Simulation summary

At the DFT-PBEsol level, PdKNa2Cl5F (Cm) shows a density of states within about 0.2 eV of the Fermi energy of 0.219 states/eV per atom.

According to LDA (VWN), PdNb2Ti3 (P4/mmm) has a density of states within about 0.2 eV of the Fermi energy of 1.280 states/eV per atom.

At the DFT-HSE06 level, Sn2Ni3Cu3 (Fmmm) shows a density of states within about 0.2 eV of the Fermi energy of 0.395 states/eV per atom.

According to MS-B86bl, InTaO2 (R-3m) has a density of states within about 0.2 eV of the Fermi energy of 0.432 states/eV per atom and an average v_F of 6.010 10⁵ m/s.

According to DFT-HSE06, Rh2CaB2 (Fddd) has a density of states within about 0.2 eV of the Fermi energy of 0.120 states/eV per atom.

According to MS0, MoZrHfN2 (R3m) has a density of states within about 0.2 eV of the Fermi energy of 0.427 states/eV per atom.

At the DFT-PBEsol level, Nb2TiWC4 (Pmm2) shows a density of states within about 0.2 eV of the Fermi energy of 0.564 states/eV per atom.

According to DFT-r2SCAN, rock-salt aluminium phosphide (Fm-3m) has a density of states within about 0.2 eV of the Fermi energy of 0.285 states/eV per atom, an average v_F of 6.424 10⁵ m/s and an energy difference ΔE with respect to the zincblende phase of 368.6 meV/atom.